Within harmonic transition-state theory on rev-vdW-DF2, the reaction Cu(P(CH3)3)(Cp)* → Cu(P(CH3)3)* + (Cp)* on Al-terminated θ-CuAl2(001) precovered with 21.9 Cu per nm² (1.83 nm² cell) (remark: this method missed its lab check on clean surfaces' barriers; an adsorbate's ring lies on the surface, and has nearly left its metal; it may split as it lands; the layer has a lower arrangement that the search missed; the saddle has no imaginary mode on a rigid slab; the layer is metastable; may be too fast, as any rise to the separated fragments isn't counted) is found to have a log10 kf(200 °C) in s⁻¹ of 12.2, a log10 kf(300 °C) in s⁻¹ of 12.2 and a log10 kf(400 °C) in s⁻¹ of 12.3.

Within harmonic transition-state theory on rev-vdW-DF2, the dissociation of adsorbed HCOOH to adsorbed HCOO and H on Mo(321) with 1.8 preadsorbed acetylacetonate ligands per nm² (1.67 nm² cell, acac: acetylacetonate) (remark: this method missed its lab check on clean surfaces' barriers; the layer has a lower arrangement that the search missed) is found to have a log10 kf(200 °C) in s⁻¹ of 9.8, a log10 kf(300 °C) in s⁻¹ of 10.3, a log10 kf(400 °C) in s⁻¹ of 10.7 and a log10 of the reverse rate coefficient in s⁻¹ per surface site at 300 °C, for unit coverages of the reacting species of -4.3.

AlH(CH₃)₂* → Al(CH₃)₂* + H* on Cl-precovered Al/Sc-terminated Al₃Sc(111) (8.6 Cl/nm²) (lateral cell area: 1.16 nm²) was studied in harmonic transition-state theory on optB88-vdW//rev-vdW-DF2 (remark: the same calculation in rev-vdW-DF2 missed its lab check on clean surfaces' barriers; the saddle has no imaginary mode on a rigid slab; the layer rearranges into a higher form than its reference, and a lower one may exist), where its log10 kf(200 °C) in s⁻¹ equals 12.1, its log10 kf(300 °C) in s⁻¹ equals 12.2 and its log10 kf(400 °C) in s⁻¹ equals 12.2.

the reaction MoI* → Mo* + I* on Mo/Si-terminated tetragonal MoSi2(110) was studied in harmonic transition-state theory on RPBE//rev-vdW-DF2, where its log10 kf(200 °C) in s⁻¹ equals 5.3, its log10 kf(300 °C) in s⁻¹ equals 6.6, its log10 kf(400 °C) in s⁻¹ equals 7.5 and its log10 of the reverse rate coefficient in s⁻¹ per surface site at 300 °C, for unit coverages of the reacting species equals 11.5.

Within harmonic transition-state theory on optB88-vdW//rev-vdW-DF2, Ta(NH)Cl₄* → TaCl₄* + NH* on the N-terminated ε-TaN(101̄1) surface (remark: the same calculation in rev-vdW-DF2 missed its lab check on barriers; a bond is so stretched that an adsorbate may be little more than its pieces; the saddle has no imaginary mode on a rigid slab; the barrier may be too low, as DFT didn't follow the whole path) is found to have a log10 kf(200 °C) in s⁻¹ of 3.4, a log10 kf(300 °C) in s⁻¹ of 5.0 and a log10 kf(400 °C) in s⁻¹ of 6.1.

the dissociation of adsorbed OH into adsorbed H and O on Al-terminated NiAl(100) was studied in harmonic transition-state theory on r2SCAN+rVV10//rev-vdW-DF2 (remark: the same calculation in rev-vdW-DF2 missed its lab check on barriers), where its log10 kf(200 °C) in s⁻¹ equals 5.5, its log10 kf(300 °C) in s⁻¹ equals 6.8, its log10 kf(400 °C) in s⁻¹ equals 7.8 and its log10 of the reverse rate coefficient in s⁻¹ per surface site at 300 °C, for unit coverages of the reacting species equals 2.4.

Within harmonic transition-state theory on rev-vdW-DF2, the surface reaction (CH₃)₂NNH₂(ads) → CH₃N(CH₂)NH₂(ads) + H(ads) on Cp-covered Ir(111) (1.9 Cp nm⁻²) (lateral cell area: 1.61 nm²) (remark: this method missed its lab check on clean surfaces' barriers; the layer has a lower arrangement that the search missed; may be too fast, as any rise to the separated fragments isn't counted) is found to have a log10 kf(200 °C) in s⁻¹ of 5.9, a log10 kf(300 °C) in s⁻¹ of 7.1 and a log10 kf(400 °C) in s⁻¹ of 7.9.

Within harmonic transition-state theory on r2SCAN+rVV10//rev-vdW-DF2, the reaction Ni(iPr-dad)2* → Ni(iPr-dad)* + iPr-dad* on Ni/Si-terminated NiSi(111) precovered with 3.9 I per nm² (1.54 nm² cell, iPr-dad: 1,4-diisopropyl-1,4-diazabutadiene) (remark: the same calculation in rev-vdW-DF2 missed its lab check on clean surfaces' barriers; a lower path may have been missed; may be too fast, as any rise to the separated fragments isn't counted) is found to have a log10 kf(200 °C) in s⁻¹ of 6.1, a log10 kf(300 °C) in s⁻¹ of 7.3 and a log10 kf(400 °C) in s⁻¹ of 8.0.

Within harmonic transition-state theory on optB88-vdW//rev-vdW-DF2, hydrogen transfer from adsorbed SiHI to the Si-terminated HfSi(210) surface (b < c < a setting) to form adsorbed SiI (remark: the same calculation in rev-vdW-DF2 missed its lab check on barriers) is found to have a log10 kf(200 °C) in s⁻¹ of 8.5, a log10 kf(300 °C) in s⁻¹ of 9.4, a log10 kf(400 °C) in s⁻¹ of 10.0 and a log10 of the reverse rate coefficient in s⁻¹ per surface site at 300 °C, for unit coverages of the reacting species of 11.2.

Within harmonic transition-state theory on rev-vdW-DF2, the reaction Rh(MeCp)(chd)* → Rh(cyclo[C(CH2)CHCHCHCH])(chd)* + H* on Rh(211) precovered with 7.9 NH per nm² (1.78 nm² cell, chd: 1,3-cyclohexadiene) (remark: this method missed its lab check on clean surfaces' barriers; may be too fast, as any rise to the separated fragments isn't counted) is found to have a log10 kf(200 °C) in s⁻¹ of -3.2, a log10 kf(300 °C) in s⁻¹ of -0.6, a log10 kf(400 °C) in s⁻¹ of 1.2 and a log10(reaction probability per collision from the gas) at 300 °C, site blocking by the layer ignored of -9.9.

Within harmonic transition-state theory on optB88-vdW//rev-vdW-DF2, the reaction IrF2* + H* → IrF* + HF* on Si-terminated IrSi(011) (axes b < a < c) precovered with 10.2 F per nm² (lateral cell area: 1.57 nm²) (remark: the same calculation in rev-vdW-DF2 missed its lab check on clean surfaces' barriers; the surface itself rearranges; the layer rearranges into a lower form than its reference; an adsorbed state may be short-lived; the layer has a lower arrangement that the search missed; the search may have missed a lower arrangement of the layer; may include a further rebuilding of the surface) is found to have a log10 of the forward rate constant in s⁻¹ at 200 °C, per site at unit coverages of 5.3, a log10 of the forward rate constant in s⁻¹ at 300 °C, per site at unit coverages of 6.7 and a log10 of the forward rate constant in s⁻¹ at 400 °C, per site at unit coverages of 7.6.

Within harmonic transition-state theory on r2SCAN+rVV10//rev-vdW-DF2, scission of surface-bound CH₂NH₂ into surface-bound CH₂ and NH₂ on the Al/Ru termination of RuAl(110) (remark: the same calculation in rev-vdW-DF2 missed its lab check on barriers; the slab's lower magnetic state isn't used; further bonds break past the saddle) is found to have a log10 kf(200 °C) in s⁻¹ of 5.8, a log10 kf(300 °C) in s⁻¹ of 7.1, a log10 kf(400 °C) in s⁻¹ of 8.0 and a log10 of the reverse rate coefficient in s⁻¹ per surface site at 300 °C, for unit coverages of the reacting species of 2.2.

the reaction AlHCl* → AlCl* + H* on Al-terminated Ni2Al3(10-11) was studied in harmonic transition-state theory on r2SCAN+rVV10//rev-vdW-DF2 (remark: the same calculation in rev-vdW-DF2 missed its lab check on barriers), where its log10 kf(200 °C) in s⁻¹ equals 9.2, its log10 kf(300 °C) in s⁻¹ equals 9.9, its log10 kf(400 °C) in s⁻¹ equals 10.3 and its log10 of the reverse rate coefficient in s⁻¹ per surface site at 300 °C, for unit coverages of the reacting species equals 8.1.

Within harmonic transition-state theory on r2SCAN+rVV10//rev-vdW-DF2, the reaction Ru(C2H5)Cp(CO)2* → Ru(C2H5)(CO)2* + (Cp)* on Ru(10-15) precovered with 8.9 NH per nm² (1.69 nm² cell) (remark: the same calculation in rev-vdW-DF2 missed its lab check on clean surfaces' barriers; the barrier may be too high, as the path starts above the reactants' lowest state; only an estimate, as no saddle converged; may be too fast, as any rise to the separated fragments isn't counted) is found to have a log10 kf(200 °C) in s⁻¹ of -14.1, a log10 kf(300 °C) in s⁻¹ of -8.9, a log10 kf(400 °C) in s⁻¹ of -5.2 and a log10(reaction probability per collision from the gas) at 300 °C, site blocking by the layer ignored of -11.1.

the dissociation of adsorbed Al(CH₃)₂Cl into adsorbed Al(CH₃)Cl and CH₃ on Al-terminated Al₃Ta(110) with 15.1 preadsorbed F atoms per nm² (lateral cell area: 1.4 nm²) was studied in harmonic transition-state theory on r2SCAN+rVV10//rev-vdW-DF2 (remark: the same calculation in rev-vdW-DF2 missed its lab check on clean surfaces' barriers; the surface itself rearranges; the layer rearranges into a lower form than its reference; the layer has a lower arrangement that the search missed; the saddle has no imaginary mode on a rigid slab; counts from the reactant's rearranged layer; the search may have missed a lower arrangement of the layer; may include a further rebuilding of the surface; may be too fast, as any rise to the separated fragments isn't counted), where its log10 kf(200 °C) in s⁻¹ equals -8.8, its log10 kf(300 °C) in s⁻¹ equals -5.3 and its log10 kf(400 °C) in s⁻¹ equals -2.8.

scission of surface-bound CH₃N(CH₃)CH₂CH₂N(CH₂)CH₂ into surface-bound CH₃N(CH₃)CH₂CH₂NCH₂ and CH₂ on the Co/Si termination of CoSi₂(110) was studied in harmonic transition-state theory on r2SCAN+rVV10//rev-vdW-DF2 (remark: the same calculation in rev-vdW-DF2 missed its lab check on barriers), where its log10 kf(200 °C) in s⁻¹ equals 7.4, its log10 kf(300 °C) in s⁻¹ equals 8.5, its log10 kf(400 °C) in s⁻¹ equals 9.2 and its log10 of the reverse rate coefficient in s⁻¹ per surface site at 300 °C, for unit coverages of the reacting species equals -2.2.